Computed values

When SrSiO3 (space group R-3m) is calculated with DFT (r2SCAN), the κph,a (300 K, r2SCAN BTE) is 7.60 W/(m·K), the r2SCAN lattice thermal conductivity κL in the b direction at 300 K from the phonon Boltzmann equation is 7.60 W/(m·K), the κL along c at 300 K (r2SCAN-BTE) is 9.11 W/(m·K), the Λ at κ_cum/κL = 0.5 (r2SCAN phonon BTE, 300 K) is 23.7 nm, the average lattice thermal conductivity κL at 300 K without isotope scattering (Boltzmann transport equation, r2SCAN) is 8.14 W/(m·K) and the four-phonon scattering fraction for heat-carrying modes at 300 K from the Boltzmann transport equation with r2SCAN is 7.6 %. When zincospiroffite (O8Te3Zn2) is calculated with DFT (r2SCAN), the κph,a (300 K, r2SCAN BTE) is 1.95 W/(m·K), the r2SCAN lattice thermal conductivity κL in the b direction at 300 K from the phonon Boltzmann equation is 1.61 W/(m·K), the κL along c at 300 K (r2SCAN-BTE) is 1.96 W/(m·K), the Λ at κ_cum/κL = 0.5 (r2SCAN phonon BTE, 300 K) is 11.7 nm, the average lattice thermal conductivity κL at 300 K without isotope scattering (Boltzmann transport equation, r2SCAN) is 1.80 W/(m·K) and the four-phonon scattering fraction for heat-carrying modes at 300 K from the Boltzmann transport equation with r2SCAN is 17.0 %. We ran DFT (r2SCAN) on Bi2Ge3O9 (space group P63/m) and found that its κph,a (300 K, r2SCAN BTE) is 0.99 W/(m·K), its r2SCAN lattice thermal conductivity κL in the b direction at 300 K from the phonon Boltzmann equation is 0.99 W/(m·K), its κL along c at 300 K (r2SCAN-BTE) is 0.94 W/(m·K), its Λ at κ_cum/κL = 0.5 (r2SCAN phonon BTE, 300 K) is 12.6 nm, its average lattice thermal conductivity κL at 300 K without isotope scattering (Boltzmann transport equation, r2SCAN) is 0.97 W/(m·K) and its four-phonon scattering fraction for heat-carrying modes at 300 K from the Boltzmann transport equation with r2SCAN is 23.3 %. When LaP2 (space group Cc) is calculated with DFT (r2SCAN), the κph,a (300 K, r2SCAN BTE) is 3.02 W/(m·K), the r2SCAN lattice thermal conductivity κL in the b direction at 300 K from the phonon Boltzmann equation is 2.66 W/(m·K), the κL along c at 300 K (r2SCAN-BTE) is 3.11 W/(m·K), the Λ at κ_cum/κL = 0.5 (r2SCAN phonon BTE, 300 K) is 74.3 nm, the average lattice thermal conductivity κL at 300 K without isotope scattering (Boltzmann transport equation, r2SCAN) is 2.96 W/(m·K) and the four-phonon scattering fraction for heat-carrying modes at 300 K from the Boltzmann transport equation with r2SCAN is 2.7 %. When In2SeSn (space group I-42d) is calculated with r2SCAN+rVV10 (remark: without scattering by electrons), the κph,a (300 K, r2SCAN BTE) is 4.07 W/(m·K), the r2SCAN lattice thermal conductivity κL in the b direction at 300 K from the phonon Boltzmann equation is 4.07 W/(m·K), the κL along c at 300 K (r2SCAN-BTE) is 3.72 W/(m·K), the average lattice thermal conductivity κL at 300 K without isotope scattering (Boltzmann transport equation, r2SCAN) is 3.98 W/(m·K) and the κL along the highest-κ direction at 300 K (r2SCAN, BTE) is 4.07 W/(m·K). We ran DFT (r2SCAN) on Ga4As2O9 (space group Pbam) and found that its κph,a (300 K, r2SCAN BTE) is 4.28 W/(m·K), its r2SCAN lattice thermal conductivity κL in the b direction at 300 K from the phonon Boltzmann equation is 4.76 W/(m·K), its κL along c at 300 K (r2SCAN-BTE) is 6.11 W/(m·K), its Λ at κ_cum/κL = 0.5 (r2SCAN phonon BTE, 300 K) is 81.5 nm, its average lattice thermal conductivity κL at 300 K without isotope scattering (Boltzmann transport equation, r2SCAN) is 5.08 W/(m·K) and its four-phonon scattering fraction for heat-carrying modes at 300 K from the Boltzmann transport equation with r2SCAN is 19.0 %. When As2Cd (space group I4122) is calculated with DFT (r2SCAN), the κph,a (300 K, r2SCAN BTE) is 2.66 W/(m·K), the r2SCAN lattice thermal conductivity κL in the b direction at 300 K from the phonon Boltzmann equation is 2.66 W/(m·K), the κL along c at 300 K (r2SCAN-BTE) is 4.97 W/(m·K), the Λ at κ_cum/κL = 0.5 (r2SCAN phonon BTE, 300 K) is 61.1 nm, the average lattice thermal conductivity κL at 300 K without isotope scattering (Boltzmann transport equation, r2SCAN) is 3.45 W/(m·K) and the four-phonon scattering fraction for heat-carrying modes at 300 K from the Boltzmann transport equation with r2SCAN is 9.6 %. We ran DFT (r2SCAN) on C2Nd2S (space group C2/c) (remark: without scattering by electrons; metallic, and in good metals electrons carry most of the heat; the lattice part leaves out scattering by electrons, so may be too high) and found that its κph,a (300 K, r2SCAN BTE) is 4.18 W/(m·K), its r2SCAN lattice thermal conductivity κL in the b direction at 300 K from the phonon Boltzmann equation is 5.53 W/(m·K), its κL along c at 300 K (r2SCAN-BTE) is 4.66 W/(m·K), its average lattice thermal conductivity κL at 300 K without isotope scattering (Boltzmann transport equation, r2SCAN) is 5.05 W/(m·K) and its κL along the highest-κ direction at 300 K (r2SCAN, BTE) is 5.53 W/(m·K).